DFT results

La3YIn4S12 (lanthanum yttrium indium sulfide) [Pm] / DFT-HSE06 (remark: doubtful: it includes the strain energy of another functional's geometry) / E_mix (ref. YInS3 and LaInS3, both Pnma): 2.986 meV/atom
LaY3In4S12 [Pm] / DFT-HSE06 (remark: doubtful: it includes the strain energy of another functional's geometry) / E_mix (ref. YInS3 and LaInS3, both Pnma): 3.086 meV/atom